First-principles data

According to HISS, selenium-site phosphorus (PSe) in ZnSe (spin magnetic moments of 0 and 1 μB in charge states +1 and 0, respectively) (remark: one vibration describes it poorly; from an extrapolated curve; such values missed their lab check) has a Huang-Rhys parameter for charge state +1, from the relaxed geometry of charge state 0 of 36. According to r²SCAN, oxygen-site fluorine (FO) in sinoite (Si2N2O) (μ_tot(q = 0) = 1 μB, μ_tot(q = -1) = 0 μB, q = 0 in a metastable atomic configuration) (remark: one charge is never the lowest (negative U); it has rearranged away from the named sites; one vibration describes it poorly; such values missed their lab check) has a Huang-Rhys parameter for charge state 0, from the relaxed geometry of charge state -1 of 76, a 1D effective phonon energy ħΩ, charge 0, 0/-1 CCD of 21 meV, a Huang-Rhys parameter for charge state -1, from the relaxed geometry of charge state 0 of 77 and a 1D effective phonon energy ħΩ, charge -1, 0/-1 CCD of 40 meV. At the DD-r2SCAN level, Mg on Si's site next to a vacancy of O in alpha-quartz SiO2 [P3221] (net spin 0 μB at charge 0 and 1 μB at charge -1, in a metastable form at charge -1) (remark: one vibration describes it poorly; such values missed their lab check) shows a Huang-Rhys parameter for charge state 0, from the relaxed geometry of charge state -1 of 88, a 1D effective phonon energy ħΩ, charge 0, 0/-1 CCD of 33 meV, a 1D effective phonon energy ħΩ, charge -1, 0/-1 CCD of 17 meV and an emission FWHM at 0 K for hole capture in charge state -1 of 0.53 eV. According to DD-r2SCAN, oxygen-site nitrogen paired with the oxygen vacancy (NO–VO) in monoclinic Ga2O3 (at O sites with 3 Ga neighbors (average 1.91 Å) and 4 Ga neighbors (average 2.01 Å), spin moment 0 μB in the +1 charge state and 1 μB in the 0 charge state, with the +1 charge state in a metastable structure) (remark: one charge is never the lowest (negative U); one vibration describes it poorly; from an extrapolated curve; such values missed their lab check) has a Huang-Rhys parameter for charge state 0, from the relaxed geometry of charge state +1 of 95. According to r²SCAN, Ni on Y's site in cubic Y2O3 [Ia-3] (on the Y site with 6 O neighbours at a mean 2.28 Å, net spin 2 μB at charge -1 and 1 μB at charge -2, in a metastable form at charge -1) (remark: one vibration describes it poorly; such values missed their lab check) has a Huang-Rhys parameter for charge state -1, from the relaxed geometry of charge state -2 of 69, a 1D effective phonon energy ħΩ, charge -1, -1/-2 CCD of 19 meV and a 1D effective phonon energy ħΩ, charge -2, -1/-2 CCD of 20 meV. According to HSE, Sr on Hf's site next to interstitial Li in monoclinic HfO2 [P21/c] (net spin 0 μB at charge +1 and 1 μB at charge 0) (remark: one charge is never the lowest (negative U); one vibration describes it poorly; from an extrapolated curve; such values missed their lab check) has a Huang-Rhys parameter for charge state +1, from the relaxed geometry of charge state 0 of 41. According to DD-r2SCAN, oxygen-site nitrogen paired with an interstitial hydrogen atom (N_O–H_i) in bixbyite In2O3 (μ_tot(q = +2) = 0 μB, μ_tot(q = +1) = 1 μB, q = +2 in a metastable atomic configuration) (remark: one charge is never the lowest (negative U); a lower electronic state was found; one vibration describes it poorly; from an extrapolated curve; such values missed their lab check) has a Huang-Rhys parameter for charge state +1, from the relaxed geometry of charge state +2 of 99. According to HISS, substitutional arsenic paired with substitutional antimony (AsSi–SbSi) in Si (spin magnetic moments of 1 and 0 μB in charge states +1 and 0, respectively) (remark: it has rearranged away from the named sites; the pair isn't bound at some charges; one vibration describes it poorly; from an extrapolated curve; such values missed their lab check) has a Huang-Rhys parameter for charge state 0, from the relaxed geometry of charge state +1 of 21. At the DD-r2SCAN level, Mg on Al's site next to interstitial H in α-Al2O3 [R-3c] (net spin 0 μB at charge 0 and 1 μB at charge -1, in a metastable form at charge 0) (remark: one charge is never the lowest (negative U); one vibration describes it poorly; such values missed their lab check) shows a Huang-Rhys parameter for charge state 0, from the relaxed geometry of charge state -1 of 29, a 1D effective phonon energy ħΩ, charge 0, 0/-1 CCD of 167 meV and a 1D effective phonon energy ħΩ, charge -1, 0/-1 CCD of 72 meV. According to r²SCAN, arsenic-site silicon paired with the arsenic vacancy (SiAs–VAs) in GaAs (spin magnetic moments of 1 and 0 μB in charge states +1 and 0, respectively) (remark: one charge is never the lowest (negative U); one vibration describes it poorly; one charge would lose its carrier to a band; from an extrapolated curve; such values missed their lab check) has a Huang-Rhys parameter for charge state +1, from the relaxed geometry of charge state 0 of 65. According to DD-r2SCAN, a gallium-on-zinc antisite defect paired with the oxygen self-interstitial (Ga_Zn–O_i) in InGaZnO4 [#10] (no cation disorder, net spin moment 0 μB in charge state +1 and 1 μB in charge state 0, charge state +1 being a metastable configuration) (remark: a lower electronic state was found; one charge is never the lowest (negative U); the pair isn't bound at some charges; one vibration describes it poorly; from an extrapolated curve; such values missed their lab check) has a Huang-Rhys parameter for charge state 0, from the relaxed geometry of charge state +1 of 140. According to r²SCAN, oxygen-site nitrogen (NO) in MgO (spin magnetic moments of 1 and 2 μB in charge states +2 and +1, respectively) (remark: one charge is never the lowest (negative U); a lower electronic state was found; one vibration describes it poorly; one charge would lose its carrier to a band; from an extrapolated curve; such values missed their lab check) has a Huang-Rhys parameter for charge state +2, from the relaxed geometry of charge state +1 of 27. According to r²SCAN, oxygen-site fluorine paired with an interstitial hydrogen atom (F_O–H_i) in ordered Hf0.5Zr0.5O2 [#7] (at an O site coordinated by 1 Hf and 2 Zr (mean distance 2.11 Å), magnetic moment 1 μB in charge state -1 and 0 μB in charge state -2) (remark: one charge is never the lowest (negative U); one vibration describes it poorly; such values missed their lab check) has a Huang-Rhys parameter for charge state -1, from the relaxed geometry of charge state -2 of 34, a 1D effective phonon energy ħΩ, charge -1, -1/-2 CCD of 30 meV and a 1D effective phonon energy ħΩ, charge -2, -1/-2 CCD of 29 meV. At the HISS level, beryllium-site boron (BBe) in wurtzite BeO [#186] (spin magnetic moments of 0 and 1 μB in charge states -1 and -2, respectively) (remark: it has rearranged away from the named sites; one charge is never the lowest (negative U); one vibration describes it poorly; such values missed their lab check) shows a Huang-Rhys parameter for charge state -1, from the relaxed geometry of charge state -2 of 41, a 1D effective phonon energy ħΩ, charge -1, -1/-2 CCD of 62 meV, a 1D effective phonon energy ħΩ, charge -2, -1/-2 CCD of 55 meV and an emission FWHM at 0 K for hole capture in charge state -2 of 0.76 eV. At the HISS level, nitrogen-site arsenic paired with nitrogen-site fluorine (AsN–FN) in GaN (μ_tot(q = +2) = 0 μB, μ_tot(q = +1) = 1 μB, q = +2 in a metastable atomic configuration) (remark: one charge is never the lowest (negative U); one vibration describes it poorly; from an extrapolated curve; such values missed their lab check) shows a Huang-Rhys parameter for charge state +1, from the relaxed geometry of charge state +2 of 49.